Simulation summary

Cu₅AlP [P4/mmm, no. 123], neutral vacancy on the Al sublattice, 28-site supercell by r2SCAN+D3(BJ)-ATM → electronic density of states near the Fermi level (within about 0.4 eV) 0.301 states/eV per atom
K₂CuVS₄ [Fddd, no. 70], (100) face, t_film = 6.7 Å by HSE (remark: doubtful) → ionization potential (IP) 4.17 eV
tin arsenide, (10-10) film, ~10 Å thick, outermost As replaced by Sb by r²SCAN → vacuum work function 4.56 eV
Fe₆Ga [R-3m, no. 166] by GGA-PBEsol → polycrystalline transverse sound velocity 3.111 km/s, Debye temperature (elastic) 461.2 K
V₆FeIr [Pm-3, no. 200], neutral N in an interstitial position, vs. pure elements, 32 atoms/cell by r²SCAN → defect formation energy -0.15 eV
TaBi₆O₁₂ [R-3, no. 148], neutral Bi interstitial, vs. pure elements, 38 atoms/cell by HSE (remark: doubtful: it includes the strain energy of another functional's geometry) → defect formation energy 0.84 eV
Ti2TaNbC4 [R-3m], neutral Ti vacancy, 32-atom cell by r²SCAN → average nearest-neighbor outward relaxation at the defect site 0.059 Å, displacement d_max of the most displaced host atom 0.075 Å
Ag2TeS2Se [Cc], Bi substituting for Te, 1 in 8 by r2SCAN+SOC (remark: doubtful: it includes the strain energy of another functional's geometry) → ΔE_sub 0.00 eV
MgYPt2 [P4/mmm] by BLYP (remark: doubtful: it includes the strain energy of another functional's geometry) → formation energy per atom -1.13 eV per atom
Pd2AuIn2, (100) film, about 11 Å thick (on the ordered crystal's own axes), with Sb for the outermost In by r²SCAN → electronic density of states near the Fermi level (within about 0.2 eV) 0.388 states/eV per atom
cubic Ca₃PCl₃ by HSE → formation energy per atom -2.14 eV per atom
TiCrC [P-62m, no. 189], F on the C site (9-fold site), 1/9 substitution by PBEsol+DMFT → maximum dynamically screened moment of a d shell in the paramagnetic state 0.599 μ_B, largest instantaneous d-shell moment m_inst 2.026 μ_B
Al₂PAs [Pca2₁, no. 29], neutral vacancy on the P sublattice, vs. pure elements, 32 atoms/cell by PET-OMat-S+D3(BJ) (machine-learned potential) → defect formation energy 3.07 eV
Zr₅NbC₅ [C2/m, no. 12], Hf on the Zr site (site 1 of 3), 1/15 substitution by r2SCAN+D3(BJ)-ATM → electronic density of states near the Fermi level (within about 0.4 eV) 0.312 states/eV per atom
MgV₂Cl₆ [C2/m, no. 12], sheet, 2L by rVV10 (remark: not the ground state; doubtful) → hole effective mass (harmonic mean over directions) 4.330 mₑ
In₃AlSb₄ [P-1, no. 2], neutral vacancy on the Sb sublattice (next to 2 Al and 4 In), vs. pure elements, 32 atoms/cell by GGA-PBEsol → defect formation energy 0.65 eV
Pd₈Te [I4/mmm, no. 139], (110) face, t_film = 11.7 Å by rVV10 → vacuum work function 5.25 eV
Pt2Sn3 [P63/mmc], Ge substituting for Pt, 6.25% Ge by GGA-PBEsol → electronic density of states near the Fermi level (within about 0.4 eV) 0.336 states/eV per atom
ZnIn₂SiO₆ [R-3, no. 148], Fe on the Si site, 1/4 substitution by SCAN (remark: doubtful: it includes the strain energy of another functional's geometry) → ΔE_sub 4.70 eV
CsLiAg₂Br₄ [I222, no. 23] by HSE → calculated band gap E_g 3.42 eV
Mg₃Cd₃S₄Te₂ [Cm, no. 8], In on the Mg site (site 1 of 3), 1/9 substitution by PET-MAD-S 1.6 (machine-learned potential) → ΔE_sub 2.27 eV
PdPt₃P₂Te₆ [C2/m, no. 12] by r2SCAN-L (remark: doubtful: it includes the strain energy of another functional's geometry) → enthalpy of mixing ΔH_mix from the P-3m1 end members Pd₂PTe₃ and Pt₂PTe₃ 3.157 meV per atom
hafnium oxide [Pbcn, no. 60], (100) face, t_film = 9.8 Å by TASK → electron affinity χ 1.82 eV [experimental value: HfO2 (phase not stated): electron affinity 2.7 eV]
Ca₂LaAg₂Al₇ [R-3m, no. 166] by PET-OMAD-S (machine-learned potential) → Debye temperature (elastic) 347.4 K